HSE06@PBE gives a rhombohedral ZnMgO2(11-20) slab (R3m) (t_film = 6.5 Å) a CBM depth below vacuum of 3.27 eV. DFT (PBEsol) predicts that a wurtzite MgTe(11-20) slab (t_film = 6.8 Å) has a CBM depth below vacuum of 3.13 eV. rev-vdW-DF2 predicts that a 2D slab of monoclinic In4TeSeS2 (Pm) (1L) (remark: doubtful) has a CBM depth below vacuum of 4.92 eV. HSE06@PBE gives a monoclinic AlBN2(0 1 0) slab (Cm) (t_film = 5.4 Å) a CBM depth below vacuum of 2.58 eV. DFT (PBEsol) predicts that the (110) surface of thortveitite (Sc2Si2O7) (C2/m) (10.2 Å film) has a CBM depth below vacuum of 3.03 eV. HSE06@PBE gives a 2D slab of orthorhombic Sb2Se3 (1L) a CBM depth below vacuum of 4.35 eV. Measurements on Sb2Se3 (Pnma) find an electron affinity of 4.15 eV. PBE+D3(BJ) predicts that a sheet of Sb4SSeTe4 (Pm) (2 layers) (remark: doubtful) has a CBM depth below vacuum of 5.09 eV. DFT (PBE) predicts that a rock-salt CsCl(0 0 1) slab (t_film = 10.6 Å) has a CBM depth below vacuum of 1.15 eV. DFT (LDA) gives a 2D slab of Sb4Se3Te3 (remark: doubtful) a CBM depth below vacuum of 4.31 eV. r²SCAN+D3(BJ) predicts that a 2D slab of hexagonal GaS (P-6m2) (4-layer-thick film) has a CBM depth below vacuum of 3.78 eV. DFT (PBEsol) gives a sheet of W2MoTe4Se2 a CBM depth below vacuum of 3.59 eV. DFT (PBE) predicts that the (001) surface of GeSi2 (C2/m) (10.1 Å film, hydrogen-capped) has a CBM depth below vacuum of 3.64 eV.